DFT results

Q: What does HSE06 on r2SCAN geometries give for an In atom (neighbours O at 2.09, 2.10, 2.12 and 2.40 Å; nearest metal Ga at 3.17 Å; 2.31 Å from the defect) with the most spin in its sphere at an O vacancy (charge +1; the missing O was bonded to 3 In; nearest metals In at 2.2 Å, In at 2.3 Å, In at 3.0 Å, Zn at 3.2 Å and In at 3.7 Å) in a-InGaZnO$_4$ (low density, 4.75 g/cc) (remark: a learned potential made the glass; this form is never the stable one in HSE06)?
A: The net s spin on the atom (in its PAW sphere) is 0.076 electrons, the net p spin on the atom (in its PAW sphere) is 0.031 electrons and the net d spin on the atom (in its PAW sphere) is 0.008 electrons.